1. Y3Cu4Si4 (Immm): r²SCAN Y root mean square displacement (1D RMSD) at 0 K 0.036 angstrom, Cu root mean square displacement (1D RMSD) at 0 K 0.046 angstrom, Si root mean square displacement (1D RMSD) at 0 K 0.049 angstrom
2. intermetallic Ba₂SrBi₂ (Cmc2₁, no. 36): r2SCAN+rVV10 Ba root mean square displacement (1D RMSD) at 0 K 0.047 angstrom, Sr root mean square displacement (1D RMSD) at 0 K 0.047 angstrom, Bi root mean square displacement (1D RMSD) at 0 K 0.041 angstrom
3. TbMoB₄ (terbium molybdenum boride) (Pbam, no. 55): r²SCAN Tb root mean square displacement (1D RMSD) at 0 K 0.028 angstrom, Mo root mean square displacement (1D RMSD) at 0 K 0.028 angstrom, B root mean square displacement (1D RMSD) at 0 K 0.053 angstrom
4. AlRhF₆ (aluminum rhodium fluoride) (R3̄, no. 148): r²SCAN Al root mean square displacement (1D RMSD) at 0 K 0.043 angstrom, Rh root mean square displacement (1D RMSD) at 0 K 0.031 angstrom, F root mean square displacement (1D RMSD) at 0 K 0.057 angstrom
5. Li₆TeO₆ (R3̄, no. 148): r²SCAN Li root mean square displacement (1D RMSD) at 0 K 0.085 angstrom, Te root mean square displacement (1D RMSD) at 0 K 0.029 angstrom, O root mean square displacement (1D RMSD) at 0 K 0.056 angstrom
6. intermetallic TiFeRhGa (F4̄3m, no. 216): r²SCAN Ti root mean square displacement (1D RMSD) at 0 K 0.039 angstrom, Fe root mean square displacement (1D RMSD) at 0 K 0.038 angstrom, Rh root mean square displacement (1D RMSD) at 0 K 0.032 angstrom, Ga root mean square displacement (1D RMSD) at 0 K 0.037 angstrom
7. Mg₂Pt₃O₈ (magnesium platinum oxide) (C2/m, no. 12): r²SCAN Mg root mean square displacement (1D RMSD) at 0 K 0.051 angstrom, Pt root mean square displacement (1D RMSD) at 0 K 0.025 angstrom, O root mean square displacement (1D RMSD) at 0 K 0.051 angstrom
8. rutile-type IrO₂: r²SCAN Ir root mean square displacement (1D RMSD) at 0 K 0.023 angstrom, O root mean square displacement (1D RMSD) at 0 K 0.048 angstrom
9. Li6Zr2O7 (C2/c): r²SCAN Li root mean square displacement (1D RMSD) at 0 K 0.085 angstrom, Zr root mean square displacement (1D RMSD) at 0 K 0.033 angstrom, O root mean square displacement (1D RMSD) at 0 K 0.060 angstrom
10. FrNiAlF₆ (francium nickel aluminum fluoride) (Imma, no. 74): r2SCAN+U Fr root mean square displacement (1D RMSD) at 0 K 0.042 angstrom, Ni root mean square displacement (1D RMSD) at 0 K 0.040 angstrom, Al root mean square displacement (1D RMSD) at 0 K 0.044 angstrom, F root mean square displacement (1D RMSD) at 0 K 0.062 angstrom
11. SrAu2S4 (I41/a): r²SCAN Sr root mean square displacement (1D RMSD) at 0 K 0.046 angstrom, Au root mean square displacement (1D RMSD) at 0 K 0.033 angstrom, S root mean square displacement (1D RMSD) at 0 K 0.051 angstrom
12. AgMnSnSe₄ (silver manganese tin selenide) (Imma, no. 74): r²SCAN Ag root mean square displacement (1D RMSD) at 0 K 0.049 angstrom, Mn root mean square displacement (1D RMSD) at 0 K 0.048 angstrom, Sn root mean square displacement (1D RMSD) at 0 K 0.041 angstrom, Se root mean square displacement (1D RMSD) at 0 K 0.045 angstrom
13. Hf₂SnC MAX phase: r²SCAN Hf root mean square displacement (1D RMSD) at 0 K 0.027 angstrom, Sn root mean square displacement (1D RMSD) at 0 K 0.037 angstrom, C root mean square displacement (1D RMSD) at 0 K 0.052 angstrom
14. ZnMnSnO₄ (zinc manganese tin oxide) (P4₁22, no. 91): r2SCAN+U Zn root mean square displacement (1D RMSD) at 0 K 0.043 angstrom, Mn root mean square displacement (1D RMSD) at 0 K 0.043 angstrom, Sn root mean square displacement (1D RMSD) at 0 K 0.031 angstrom, O root mean square displacement (1D RMSD) at 0 K 0.054 angstrom
15. La₃AlS₆ (lanthanum aluminum sulfide) (Cmc2₁, no. 36): r2SCAN+rVV10 La root mean square displacement (1D RMSD) at 0 K 0.037 angstrom, Al root mean square displacement (1D RMSD) at 0 K 0.051 angstrom, S root mean square displacement (1D RMSD) at 0 K 0.053 angstrom
16. Lu2Ge2O7 (P41212): r²SCAN Lu root mean square displacement (1D RMSD) at 0 K 0.029 angstrom, Ge root mean square displacement (1D RMSD) at 0 K 0.034 angstrom, O root mean square displacement (1D RMSD) at 0 K 0.057 angstrom
17. Sr₂Mg(BO₃)₂ (C2/m, no. 12): r²SCAN Sr root mean square displacement (1D RMSD) at 0 K 0.040 angstrom, Mg root mean square displacement (1D RMSD) at 0 K 0.050 angstrom, B root mean square displacement (1D RMSD) at 0 K 0.051 angstrom, O root mean square displacement (1D RMSD) at 0 K 0.058 angstrom
18. high-temperature BaSiO₃: r²SCAN Ba root mean square displacement (1D RMSD) at 0 K 0.040 angstrom, Si root mean square displacement (1D RMSD) at 0 K 0.044 angstrom, O root mean square displacement (1D RMSD) at 0 K 0.064 angstrom
19. BiPO4 (P21/m): r²SCAN Bi root mean square displacement (1D RMSD) at 0 K 0.032 angstrom, P root mean square displacement (1D RMSD) at 0 K 0.040 angstrom, O root mean square displacement (1D RMSD) at 0 K 0.062 angstrom
20. CaV2O4 (C2221): r2SCAN+U Ca root mean square displacement (1D RMSD) at 0 K 0.044 angstrom, V root mean square displacement (1D RMSD) at 0 K 0.037 angstrom, O root mean square displacement (1D RMSD) at 0 K 0.052 angstrom
21. SrBiF₇ (strontium bismuth fluoride) (P2₁/m, no. 11): r²SCAN Sr root mean square displacement (1D RMSD) at 0 K 0.043 angstrom, Bi root mean square displacement (1D RMSD) at 0 K 0.030 angstrom, F root mean square displacement (1D RMSD) at 0 K 0.068 angstrom
22. Zn₄Se₃S (R3m, no. 160): r²SCAN Zn root mean square displacement (1D RMSD) at 0 K 0.048 angstrom, Se root mean square displacement (1D RMSD) at 0 K 0.042 angstrom, S root mean square displacement (1D RMSD) at 0 K 0.050 angstrom
23. CsAg₄Cl₇ (cesium silver chloride) (Immm, no. 71): r2SCAN+rVV10 Cs root mean square displacement (1D RMSD) at 0 K 0.054 angstrom, Ag root mean square displacement (1D RMSD) at 0 K 0.048 angstrom, Cl root mean square displacement (1D RMSD) at 0 K 0.066 angstrom
24. Mg30MnFeO32 (Pmmm): r2SCAN+U Mg root mean square displacement (1D RMSD) at 0 K 0.047 angstrom, Mn root mean square displacement (1D RMSD) at 0 K 0.039 angstrom, Fe root mean square displacement (1D RMSD) at 0 K 0.038 angstrom, O root mean square displacement (1D RMSD) at 0 K 0.051 angstrom
25. CoNb₃S₆ (cobalt niobium sulfide) (P6₃22, no. 182): r²SCAN Co root mean square displacement (1D RMSD) at 0 K 0.044 angstrom, Nb root mean square displacement (1D RMSD) at 0 K 0.033 angstrom, S root mean square displacement (1D RMSD) at 0 K 0.045 angstrom
26. Na₄Ga₃Ge₃O₁₂I (P4̄3n, no. 218): r²SCAN Na root mean square displacement (1D RMSD) at 0 K 0.069 angstrom, Ga root mean square displacement (1D RMSD) at 0 K 0.040 angstrom, Ge root mean square displacement (1D RMSD) at 0 K 0.038 angstrom, O root mean square displacement (1D RMSD) at 0 K 0.063 angstrom, I root mean square displacement (1D RMSD) at 0 K 0.055 angstrom
27. 2H epsilon-GaSe: r2SCAN+rVV10 Ga root mean square displacement (1D RMSD) at 0 K 0.045 angstrom, Se root mean square displacement (1D RMSD) at 0 K 0.043 angstrom
28. RuTeSe (P2₁3, no. 198): r²SCAN Ru root mean square displacement (1D RMSD) at 0 K 0.031 angstrom, Te root mean square displacement (1D RMSD) at 0 K 0.030 angstrom, Se root mean square displacement (1D RMSD) at 0 K 0.035 angstrom
29. Ba₃Ir₂O₉ (barium iridium oxide) (R3̄c, no. 167): r²SCAN Ba root mean square displacement (1D RMSD) at 0 K 0.039 angstrom, Ir root mean square displacement (1D RMSD) at 0 K 0.029 angstrom, O root mean square displacement (1D RMSD) at 0 K 0.059 angstrom
30. Na2CrF4 (P21/c): r2SCAN+U Na root mean square displacement (1D RMSD) at 0 K 0.067 angstrom, Cr root mean square displacement (1D RMSD) at 0 K 0.046 angstrom, F root mean square displacement (1D RMSD) at 0 K 0.067 angstrom
31. Na2TeO3 (P21/c): r²SCAN Na root mean square displacement (1D RMSD) at 0 K 0.067 angstrom, Te root mean square displacement (1D RMSD) at 0 K 0.036 angstrom, O root mean square displacement (1D RMSD) at 0 K 0.064 angstrom
32. CuRh₂O₄ (copper rhodium oxide) (I4₁/amd, no. 141): r²SCAN Cu root mean square displacement (1D RMSD) at 0 K 0.047 angstrom, Rh root mean square displacement (1D RMSD) at 0 K 0.030 angstrom, O root mean square displacement (1D RMSD) at 0 K 0.051 angstrom